We ran rVV10 on monoclinic Bi₄TeSe₅ (space group Cm) (remark: without LO-TO splitting) and found that its ω_max(Γ) is 163 1/cm. When InGaZnO4 (space group R3m) (+1.5% uniaxial strain along [1-100]) is calculated with r²SCAN (remark: without LO-TO splitting), the ω_max(Γ) is 648 1/cm. We ran r²SCAN on tetragonal Y₃PdGa₂ (space group P4/mmm) (remark: without LO-TO splitting) and found that its ω_max(Γ) is 181 1/cm. We ran HSE on tetragonal Cs₂SeF₂Cl₄ (space group I4/mmm) (remark: without LO-TO splitting) and found that its ω_max(Γ) is 473 1/cm. When trigonal NaLiHgF₆ (space group P312) is calculated with HSEsol (remark: without LO-TO splitting), the ω_max(Γ) is 478 1/cm. When trigonal InAl₃P₃Bi (space group P3m1) is calculated with GGA-PBEsol (remark: without LO-TO splitting), the ω_max(Γ) is 423 1/cm. We ran PET-OMat-S (machine-learned potential) on orthorhombic WAlO₄ (space group Cmmm) (uniaxial strain ε = -4.5% along [001]) (remark: doubtful: it relaxed to a cell whose proportions differ from the given one's by over 8%; without LO-TO splitting) and found that its ω_max(Γ) is 846 1/cm. We ran GGA-PBEsol on orthorhombic BaSrMgAs₂ (space group Cmc2₁) (remark: without LO-TO splitting) and found that its ω_max(Γ) is 271 1/cm. When tetragonal Sr₂IrZnC (space group P4/mmm) is calculated with MACE-MPA-0 (machine-learned potential) (remark: without LO-TO splitting), the ω_max(Γ) is 612 1/cm. When MgGeSe3 (space group R-3) is calculated with GGA-PBEsol (remark: without LO-TO splitting), the ω_max(Γ) is 261 1/cm. When cubic Cu₃AsS₄ (space group P4̄3m) is calculated with HSE12 (remark: without LO-TO splitting), the ω_max(Γ) is 369 1/cm. We ran MACE-MPA-0 (machine-learned potential) on hexagonal NbCuAg (space group P6₃/mmc) (remark: without LO-TO splitting) and found that its ω_max(Γ) is 212 1/cm. We ran GGA-PBEsol on monoclinic K₂Na₂SnO₄ (space group C2/m) (remark: without LO-TO splitting) and found that its ω_max(Γ) is 502 1/cm. When tetragonal Fr₂NbOF₅ (space group I4mm) (-4.5% uniaxial deformation along [100], cell otherwise fixed) is calculated with GGA-PBEsol (remark: without LO-TO splitting), the ω_max(Γ) is 870 1/cm. When Ba2AuSb (space group Fm-3m) is calculated with GAM (remark: without LO-TO splitting), the ω_max(Γ) is 85 1/cm. When orthorhombic SrCaPt₂Ga (space group Imm2) (-1% isotropic strain within the (010) plane) is calculated with SevenNet-0 (machine-learned potential) (remark: without LO-TO splitting), the ω_max(Γ) is 173 1/cm.